r²SCAN+rVV10 gives the ligand transfer O* + SF4 → O-SF3* + F*, which hands F to a top Si atom (originally bonded to 4 O) on amorphous SiO2 with 1.4 free OH per nm² (1.45 nm² cell) (remark: one patch of a glass that a learned potential made; other bonds change too; the site is in a strained three-membered ring; the surface is metastable, as it has a lower form) a F-Si distance of the newly formed bond in the product of 1.59 angstrom and a S-O distance of the newly formed bond in the product of 1.73 angstrom. rev-vdW-DF2//r²SCAN+rVV10 predicts that F2 adsorbed on amorphous HfO2 with 6.7 OH per nm² (coverage 0.84 per nm², reacted: split into 2 × F (on Hf), 1 F-F bond opened) (remark: not checked against measurements; one small patch, and a learned potential made the glass) has a reactive chemisorption energy, gas-phase reference (negative = exothermic) of -3.79 eV. ωB97X-D3(BJ) gives the exit-channel complex of the gas-phase TiI₄ + Zn(C₂H₅)₂ → Ti(C₂H₅)I₃ + Zn(C₂H₅)I ligand exchange (calculated as a singlet) a r_Zn–I (bond formed during the reaction) of 2.65 angstrom and a Mayer bond order for the zinc–iodine bond established in the course of the reaction of 0.53. LAK gives In₄Rh₂Sc₅ (Pbam, orthorhombic) (r²SCAN meta-GGA geometry, axes labelled b, a, c from longest to shortest) an average Fermi velocity of 4.54 ×10⁵ m/s. r²SCAN+rVV10 gives vacancy-compensated Nd-doped Pca2₁ Hf₀.₅Zr₀.₅O₂, Nd on 12.5% of cation sites and vacancies on 3.12% of O sites (mechanically free, single Hf₁₄Zr₁₄Nd₄O₆₂ SQS, monodomain, long axis as 1, polarization as 3, sign of P taken from the fluorite reference) (remark: not checked against measurements) a stiffness tensor element c11 of 317 GPa, a stiffness tensor element c22 of 361 GPa, a stiffness tensor element c33 of 363 GPa, a stiffness tensor element c23 of 130 GPa, a stiffness tensor element c13 of 114 GPa and a stiffness tensor element c12 of 141 GPa. ωB97M-V//ωB97X-D3(BJ) gives the gas-phase dissociation ZrCl4(py) → ZrCl3(py) + Cl (py: pyridine) (remark: not checked against measurements) a bond dissociation energy at 0 K of 4.64 eV. DLPNO-CCSD(T)/CBS//B3LYP-D4 plus ωB97M-V/SMD solvation gives the aqueous cleavage of the Si-P bond of SiH2(OH)-PH2 (a cluster model of phosphorus-doped silicon) by HF2⁻ (associative pathway, 3 additional explicit waters, etchant concentration 1 mol/L) (remark: this method missed its lab check; rough, as its top isn't a saddle) a Gibbs free energy barrier at 25 °C (largest rise from the reactants or any preceding minimum) of 53.5 kJ/mol and a log₁₀(k_TST/s⁻¹) per bond (25 °C, [etchant] = 1 M) of 3.4. RPBE ΔSCF on r²SCAN+rVV10 geometries predicts that a Cl atom (in ClSi; bonded to Si) of reacted SiCl2 (split into ClSi (on Cu) and Cl (on Cu)) on adsorbate-free Cu(111) (θ = 1.14 nm⁻²) (remark: its lab check passed, but had no case like this; other products may be lower) has an EB(Cl 2p3/2) (EF = 0, calibrated to one experimental line) of 199.16 eV. r²SCAN+rVV10 predicts that polar orthorhombic (Pca21) ZrO2 with Sr on 3.12% of the cation sites and compensating vacancies on 1.56% of the O sites ((001) film at -1% biaxial strain, one quasi-random Zr31SrO63 cell, uniform polarization reversal through the tetragonal structure) (remark: not checked against measurements) has a polarization switching barrier of 41.0 meV per formula unit, an energy difference between the reversed and initial states at fixed dopant positions of 29.2 meV per formula unit and a half of the polarisation reversal 2P_s along the c-axis of 51.1 μC cm⁻². r²SCAN gives an O atom (neighbours Zn at 1.93 Å (which has 4 O), Zn at 1.98 Å (4 O), Zn at 2.00 Å (4 O), In at 2.11 Å (5 O); 2.29 Å from the defect) at an O vacancy (charge +2; the missing O was bonded to 1 Ga and 3 Zn; nearest metals Ga at 1.8 Å, Zn at 2.0 Å, Zn at 2.2 Å, Zn at 2.7 Å and In at 3.6 Å) in amorphous mixed oxide of indium, gallium and zinc in the atomic proportions 2:1:2 (remark: not checked against measurements; a learned potential made the glass; without the cell's charged background, about 0.2 eV higher per unit of positive charge; with the core hole its sign may differ) an initial-state oxygen 1s core-electron binding energy minus its mean value in the film without defects of 0.38 eV and an initial-state chemical shift of the O 1s XPS binding energy from the same atom's defect-free value of 0.70 eV. scalar-relativistic LDA predicts that the Br + Ir system (two neutral atoms in free space) (lowest-lying state found, measured from the free-atom dissociation limit) (remark: not checked against measurements; lacks spin-orbit coupling, which matters here) has an interaction potential at an internuclear distance of 1.1 Å of 130.0 eV, an interaction potential at an internuclear distance of 1.2 Å of 79.49 eV, an interaction potential at an internuclear distance of 1.3 Å of 47.97 eV, an interaction potential at an internuclear distance of 1.4 Å of 28.03 eV, an interaction potential at an internuclear distance of 1.5 Å of 15.33 eV and an interaction potential at an internuclear distance of 1.6 Å of 7.255 eV. HSE06 ΔSCF on r²SCAN+rVV10 geometries predicts that a surface Zn atom (bonded to 3 O, and to C and Zn of the adsorbate; 1.5 Å below the adsorbate-free surface's top heavy atom) beside intact adsorbed ZnMe2 on clean amorphous InGaZnO₄ (θ = 0.86 nm⁻²) (remark: its lab check passed, but had no case like this; one small patch, and a learned potential made the glass; at best metastable, as a reacted form is lower) has a Zn 2p3/2 binding energy shift relative to the substrate peak of 0.31 eV. ωB97X-D3(BJ) gives gaseous NbCl5(NH3)⁺ (doublet, cation of: amminepentachloroniobium) a largest angle subtended at Nb by Cl and N of 174 degrees. ωB97M-V//ωB97X-D3(BJ) predicts that the gas-phase EI fragmentation SiH₃(NiPr₂) + e⁻ → [SiH₂(NiPr₂)]⁺ + H + 2e⁻ (remark: not checked against measurements) has a 0 K thermochemical threshold energy of 9.71 eV. harmonic transition-state theory on optB88-vdW//rev-vdW-DF2 predicts that the reaction Al(CH3CH(CH2)CH3)2(N(CH3)2)* → Al(CH3CH(CH2)CH3)2* + N(CH3)2* on Al-terminated Al3Ta(110) (remark: the same calculation in rev-vdW-DF2 missed its lab check on barriers) has a log10(kf/s⁻¹) at 200 °C of 5.9, a log10(kf/s⁻¹) at 300 °C of 7.3, a log10(kf/s⁻¹) at 400 °C of 8.3, a log10 of the site-normalized backward rate constant in s⁻¹ at unit coverages, 300 °C of 7.9 and a base-10 logarithm of the reactive sticking coefficient at 300 °C of 0.0. scalar-relativistic r²SCAN gives the Sc + Hg system (two neutral atoms in free space) (lowest-lying state found, measured from the free-atom dissociation limit) (remark: not checked against measurements) an interaction potential at an internuclear distance of 0.3 Å of 9496.4 eV, an interaction potential at an internuclear distance of 0.35 Å of 6374.1 eV, an interaction potential at an internuclear distance of 0.4 Å of 4383.9 eV, an interaction potential at an internuclear distance of 0.45 Å of 3095.3 eV, an interaction potential at an internuclear distance of 0.5 Å of 2249.4 eV and an interaction potential at an internuclear distance of 0.6 Å of 1264.2 eV. HSE06 (relaxed in HSE06) predicts that substitutional Cl at the O site in a-InGaZnO with In:Ga:Zn = 5:1:6 (O site originally coordinated by three Zn (1.94, 1.97, 2.03 Å) and one In (2.10 Å), EF at the CBM, referenced to ½Cl₂ and ½O₂) (remark: a learned potential made the glass; not checked against measurements; one site in one model) has a formation energy of the defect in the +1 charge state of 1.39 eV. PBEsol on r²SCAN geometries gives the recoil ejection of WCl from the surface of Cl/W(110) at a coverage of 4.7 atoms/nm² (kick along the outward normal to the group WCl as a whole with ligands that it shared with its neighbours, which has 10 W-W, 1 W-Cl and 2 Cl-W bonds to the surface and whose W lies 1.83 Å below the highest atom, 0.85 nm² cell at 0 K) (remark: the same calculation in r2SCAN missed its lab check on differences between elements' cohesive energies) an energy cost of removing a neutral WCl group with both fragment and surface held rigid of 11.75 eV. ωB97M-V/SMD//B3LYP-D4 with no outer waters predicts that the aqueous conversion of [Ge(H2O)4]²⁺ (distorted seesaw, singlet) to [Ge(H2O)3]²⁺ (trigonal pyramidal, singlet) (balanced with H2O(l)) (remark: not checked against measurements) has a standard free energy change ΔG° at 25 °C of 7.1 kJ/mol. HSE06 on r²SCAN geometries gives an O atom (bonded to 3 In and 1 Ga; 3.98 Å from the defect) at interstitial H (charge -1; as H on metal; nearest metals In at 1.8 Å, In at 1.9 Å, Ga at 3.1 Å, In at 3.2 Å and In at 3.4 Å) in amorphous In-Ga oxide (In:Ga = 3:1) (remark: such values missed their lab check; a learned potential made the glass; usually not the lowest form at this charge; includes a lasting rearrangement of the glass) a nuclear quadrupole coupling constant C_Q of ¹⁷O of -2.68 MHz. transition-state theory on r²SCAN+rVV10 gives the reaction MoOCl4 → MoCl4* + O* on clean cobalt (0001) surface (0.84 nm² surface unit cell, gas-phase pressure of 10 Pa) (remark: this method missed its lab check on sticking probabilities; other bonds change too; the adsorbed molecule has a nearly broken bond; the path was followed in a higher electronic state; the product can fall back, so it assumes a further step that takes 1 s; with estimated vibrations) a log10 of the net rate per site in s⁻¹ at 150 °C, ignoring competing reactions of -2.4, a log10 of the net rate per site in s⁻¹ at 250 °C, ignoring competing reactions of -2.1, a log10 of the net rate per site in s⁻¹ at 350 °C, ignoring competing reactions of -1.8 and a log10 of the net rate per site in s⁻¹ at 450 °C, ignoring competing reactions of -1.7. PBEsol ΔSCF on r²SCAN+rVV10 geometries predicts that a C atom (in C10H10Ru; bonded to H and 2 C, and to Si of the surface) of reacted RuCp2 (rearranged) on clean (010)-oriented NiSi surface (Pnma convention, b shorter than a and c) (θ = 0.89 nm⁻²) (remark: its lab check passed, but had no case like this; the thin slab distorts; the surface is metastable, as it has a lower form; other products may be lower) has an EB(C 1s) (EF = 0, calibrated to one experimental line) of 284.55 eV. PBEsol on r²SCAN+rVV10 geometries predicts that a short-circuited Pt(110)/wurtzite Al₀.₆₇Sc₀.₃₃N(0001)/Pt(110) capacitor (8 cation layers thick, ordered alloy with minority cations in zigzag chains, fcc Pt strained to match the film, abrupt interfaces, single domain) (remark: not checked against measurements; the electrode is strained by up to 6.5%) has a through-thickness electric field in the film (positive along P, negative against it) of -0.8 MV/cm. transition-state theory on rev-vdW-DF2//r²SCAN+rVV10 gives the reaction O-H* + HfCl4 → O-HfCl3* + HCl at a full inhibitor layer of ethanol (bound by EtOH + OH* → C2H5O* + H2O; 4.5 per nm²), less one molecule per cell, on hydroxylated monoclinic ZrO2(-111), with 4.5 bridging OH per nm² (1.33 nm² cell, gas at 10 Pa) (remark: not checked against measurements; from a constrained structure, not a true saddle; the true top may be higher; with estimated vibrations) a log10 of the net rate per site in s⁻¹ at 150 °C, ignoring competing reactions of 4.1, a log10 of the net rate per site in s⁻¹ at 250 °C, ignoring competing reactions of 4.1 and a log10 of the net rate per site in s⁻¹ at 350 °C, ignoring competing reactions of 4.1.